DFT results

NaEuCoH6 (F-43m), 151Eu Mössbauer spectrum by r2SCAN => isomer shift against EuF3 (Eu) -10.2 mm/s, quadrupole coupling (Eu) 0.00 mm/s
CaMnSn (P4/nmm, #129) by r2SCAN => largest spin moment within a sphere 4.13 μB
MgAgAs (F-43m) by HSE06 => calculated band gap 0.16 eV
MgPTe3 (C2/m, #12) by r2SCAN+rVV10 shifted to the HSE06 gap => calculated onset above band gap 0.58 eV, onset of direct absorption at 10 per μm 2.39 eV, direct absorption at 589 nm 1.4 per μm, efficiency of an ideal solar cell 0.5 μm thick by direct absorption 15.9 %
BaU2O7 (I4_1/amd, #141) by r2SCAN => electron mass (in the ab plane) 10 m_e
Zr3Ni4Bi2Sb2 (I-42m, #121) by r2SCAN => bulk over shear modulus 1.74, longitudinal sound speed 4.78 km/s, transverse sound speed 2.72 km/s, mean sound speed 3.03 km/s, Debye temperature 328 K, minimum lattice thermal conductivity 0.75 W/(m K)
La2Mg4NiPd (Amm2, #38) by r2SCAN => reflectance (450 nm) 57 %, reflectance (550 nm) 64 %, reflectance (633 nm) 64 %, reflectance (650 nm) 63 %
CaZn(SO4)2 (P-3, #147) by HSE06 => calculated band gap 7.27 eV
C14H12InN5O8 (Aea2) by r2SCAN+rVV10 => volume 10.4 Å³ per atom
Cs7Fe4Te8 (Cc, #9) by r2SCAN+rVV10 shifted to the HSE06 gap => refractive index at 589 nm (at 58° from a) 2.54, refractive index at 589 nm (along b) 2.59, refractive index at 589 nm (at 30° from c) 2.71
Sc12Co6Cu (Im-3) by r2SCAN => net magnetic moment 0.06 μB per atom
La3RuGa2 (Pnma, #62) by r2SCAN => mean Bader charge (La) 1.16 e, mean Bader charge (Ru) -1.32 e, mean Bader charge (Ga) -1.08 e
ZrRh2Si2 (I4/mmm, #139) by r2SCAN => colour CIELAB (L*) 78, colour CIELAB (a*) 0.00, colour CIELAB (b*) 10, colour CIELAB (C*) 10
La2MgRh4Si3 (P-4m2) by r2SCAN => mean Bader charge (La) 1.56 e, mean Bader charge (Mg) 1.53 e, mean Bader charge (Rh) -1.27 e, mean Bader charge (Si) 0.13 e
Ge2ON2 (Imm2, #44) by r2SCAN shifted to the HSE06 gap => refractive index at 589 nm (along a) 1.99, refractive index at 589 nm (along b) 1.88, refractive index at 589 nm (along c) 1.96 [observed: Ge2ON2 (phase not stated): refractive index = 1.8 (film, GeO2 layer nitrided by long ammonia anneal)]
Rb3Y(AsO4)2 (P-3m1) by r2SCAN => volume 17.3 Å³ per atom
Ag5BiS4 (Immm, #71) by r2SCAN + SOC => r2SCAN gap with the coupling 0.35 eV
LiPu2Br6 (P-31m, #162) by r2SCAN+rVV10 => magnetisation 0.44 T, spin polarisation at Fermi level 100 %
Ca4MnN4 (P-1, #2) by r2SCAN => shear modulus 41.5 GPa, Young's modulus 109 GPa, Poisson ratio 0.31, density 3.36 g/cm³, hydrostatic bulk modulus 92.4 GPa, universal anisotropy index 1.6
SrRhF6 (Fm-3m, #225) by r2SCAN shifted to the HSE06 gap => direct absorption at 589 nm 0.00 per μm, efficiency of an ideal solar cell 0.5 μm thick by direct absorption 0.9 %
NdRu2Si2 (I4/mmm, #139) by r2SCAN => field gradient Vzz (Ru) 5.89 ×10²¹ V/m², field gradient's asymmetry (Ru) 0.00, quadrupole coupling size (Ru) 65.6 MHz, highest NQR line (Ru) 19.7 MHz, field gradient Vzz (Si) 2.98 ×10²¹ V/m², field gradient's asymmetry (Si) 0.00
ZrTaCo2 (P2_1/m, #11) by r2SCAN => net magnetic moment 0.00 μB per atom
SrTa2Nb2O6 (P4/mmm, #123) by r2SCAN => wavelength (dip in reflectance) 410 nm, reflectance (dip in reflectance) 32 %
Ba2Ca3Pt4 (P2_1/c, #14) by r2SCAN => mean Bader basin volume (Ba) 26.8 Å³, mean Bader basin volume (Ca) 14.2 Å³, mean Bader basin volume (Pt) 35.3 Å³